First-principles data

formula & space group & case & experimental value & theory & remark & result \\
\hline
In3Ag7 & C2/m, No. 12 & (110) facet, 8.1 Å slab & - & DFT (PBEsol) & doubtful & density of states N(E) averaged over approximately EF ± 0.2 eV 0.293 states/eV per atom \\
Ti3Se4 & P63/m, No. 176 & iodine incorporated on the selenium sublattice (I_{Se}) (4-fold site), on 1 of 16 sublattice sites & - & vdW-DF2 & - & density of states N(E) averaged over approximately EF ± 0.4 eV 0.701 states/eV per atom \\
AgPt6Zr & P4/mmm, No. 123 & neutral vacant platinum site (Vac_{Pt}) (next to 4 Ag and 8 Pt), vs. pure elements, 32 atoms/cell & - & DFT (PBEsol) & - & E_form 1.66 eV \\
gamma-titanium monoaluminide & P4/mmm, No. 123 & germanium incorporated on the aluminum sublattice (Ge_{Al}), on 1 of 16 sublattice sites & - & HSE06 hybrid DFT & - & substitution energy -0.40 eV \\
Al2AsBi & I-42d, No. 122 & (110) facet, 10.6 Å slab & - & DFT-LDA & - & γ_surf 0.71 J/m^2 \\
post-perovskite magnesium metasilicate & - & nickel incorporated on the silicon sublattice (Ni_{Si}), on 1 of 6 sublattice sites & undoped MgSiO3 (enstatite, Pbca): band gap = 8.8 eV (300 K, normal-incidence specular reflectance) & DD-RSH-CAM & doubtful & calculated max. energy gap near EF 4.830 eV \\
CdSr2O3 & P-3m1, No. 164 & (10-10) facet, 12.3 Å slab & - & r2SCAN meta-GGA & - & calculated minimum vertical band gap 1.871 eV \\
Mg4CaSrAs2P2 & Cmmm, No. 65 & - & - & r2SCAN meta-GGA & - & V/N 22.9 Å3/atom \\